First-principles data

Task: estimate the RPBE on r2SCAN+rVV10 geometries result for one molybdenum atom on an unsupported 1H-phase MoS<sub>2</sub> monolayer with one sulfur vacancy on the upper side (remark: the same calculation in r2SCAN+rVV10 missed its lab check).
Answer: binding energy (at its deepest site, against the free atom, positive if bound) 3.15 eV, energy relative to the free atom (at the transition state for passing through) 0.50 eV, energy relative to an adatom on the pristine sheet (at its deepest site) -2.33 eV and energy relative to an adatom on the pristine sheet (at the transition state for passing through) 1.32 eV

Task: estimate the HSE06+rVV10 on r2SCAN+rVV10 geometries result for Mg single atom on free-standing 1L h-BN with a four-atom vacancy cluster (one N plus three neighbours) terminated by 6 H, one per rim atom (remark: the same calculation in r2SCAN+rVV10 missed its lab check).
Answer: binding energy (at its deepest site, against the free atom, positive if bound) 0.21 eV, energy relative to the free atom (at the transition state for passing through) 1.70 eV, energy relative to an adatom on the pristine sheet (at its deepest site) -0.05 eV and energy relative to an adatom on the pristine sheet (at the transition state for passing through) 1.86 eV

Task: estimate the PBEsol on rescaled r2SCAN geometries result for the Mn_Cu + C_i defect complex in Cu in Fm-3m (108-site supercell, 1.86 Å apart, sharing 4 host neighbours, C beside 5 Cu) (remark: not checked against measurements).
Answer: binding energy (positive if they attract) 0.713 eV

Q: What does rev-vdW-DF2 on r2SCAN+rVV10 geometries give for one W adatom on freestanding monolayer h-BN with a single V_B, in-plane lattice expanded by 6% biaxially (remark: the same calculation in r2SCAN+rVV10 missed its lab check)?
A: The binding energy (at its deepest site, against the free atom, positive if bound) is 11.28 eV, the energy relative to the free atom (at the transition state for passing through) is -11.13 eV, the energy relative to an adatom on the pristine sheet (at its deepest site) is -10.78 eV and the energy relative to an adatom on the pristine sheet (at the transition state for passing through) is -10.63 eV.

Q: What does HSE06+rVV10 on r2SCAN+rVV10 geometries give for one Mo atom on free-standing monolayer 1H-MoSe2 with a vacancy of one Mo and all its six Se neighbours (remark: the same calculation in r2SCAN+rVV10 missed its lab check; the empty opening is metastable)?
A: The binding energy (at its deepest site, against the free atom, positive if bound) is 6.43 eV, the energy relative to the free atom (at the transition state for passing through) is -5.29 eV, the energy relative to an adatom on the pristine sheet (at its deepest site) is -5.41 eV and the energy relative to an adatom on the pristine sheet (at the transition state for passing through) is -4.28 eV.

Task: estimate the r2SCAN+rVV10 result for one Y atom on suspended single-layer 1H-WS<sub>2</sub> with a pair of neighbouring V_S in the upper face (remark: this method missed its lab check).
Answer: binding energy (at its deepest site, against the free atom, positive if bound) 5.60 eV, energy relative to the free atom (at the transition state for passing through) 0.34 eV, energy relative to bulk Y (at its deepest site) -1.26 eV, energy relative to bulk Y (at the transition state for passing through) 4.68 eV, energy relative to an adatom on the pristine sheet (at its deepest site) -3.62 eV and energy relative to an adatom on the pristine sheet (at the transition state for passing through) 2.32 eV

Q: What does r2SCAN give for the Mn-O pair (Mn on Al's site and interstitial O) in Al in Fm-3m (108-site supercell, 2.06 Å apart, sharing no host neighbours, O beside 3 Al) (remark: not checked against measurements)?
A: The binding energy (positive if they attract) is -0.332 eV.

Task: estimate the HSE06+rVV10 on r2SCAN+rVV10 geometries result for one rhenium atom on free-standing graphene with a six-atom hole (one ring) whose 6 rim atoms are replaced by nitrogen (remark: the same calculation in r2SCAN+rVV10 missed its lab check; a second code binds it more weakly).
Answer: binding energy (at its deepest site, against the free atom, positive if bound) 3.92 eV

Q: What does PBEsol on rescaled r2SCAN geometries give for the H-O pair, with H interstitial and O substituting off-center for Ir, in Ir in Fm-3m (108-site supercell) (remark: not checked against measurements; may include binding to the vacancy beside O)?
A: The binding energy (of the most stable configuration found, positive if they attract) is 0.918 eV.

Task: estimate the RPBE on r2SCAN+rVV10 geometries result for one Pb atom on free-standing monolayer 1H-MoS2 with two S vacancies, one in each face and as close as they can be (remark: the same calculation in r2SCAN+rVV10 missed its lab check).
Answer: binding energy (at its deepest site, against the free atom, positive if bound) 2.17 eV, energy relative to the free atom (at the transition state for passing through) 2.80 eV, energy relative to an adatom on the pristine sheet (at its deepest site) -1.58 eV and energy relative to an adatom on the pristine sheet (at the transition state for passing through) 3.40 eV

Q: What does r2SCAN+rVV10 give for Pb on free-standing graphene with a quadruple vacancy formed by removing one C and its three nearest neighbours (remark: this method missed its lab check)?
A: The binding energy (at its deepest site, against the free atom, positive if bound) is 1.98 eV, the energy relative to the free atom (at the transition state for passing through) is 0.08 eV, the energy relative to bulk Pb (at its deepest site) is 1.12 eV, the energy relative to bulk Pb (at the transition state for passing through) is 3.18 eV, the energy relative to an adatom on the pristine sheet (at its deepest site) is -1.51 eV and the energy relative to an adatom on the pristine sheet (at the transition state for passing through) is 0.55 eV.

Task: estimate the HSE06+rVV10 on r2SCAN+rVV10 geometries result for individual Ni atom on free-standing graphene with a pore-6 defect (six atoms of one ring removed), its 6 edge atoms each decorated with a single H (remark: the same calculation in r2SCAN+rVV10 missed its lab check).
Answer: binding energy (at its deepest site, against the free atom, positive if bound) 0.74 eV, energy relative to the free atom (at the transition state for passing through) 0.03 eV, energy relative to an adatom on the pristine sheet (at its deepest site) -0.18 eV and energy relative to an adatom on the pristine sheet (at the transition state for passing through) 0.60 eV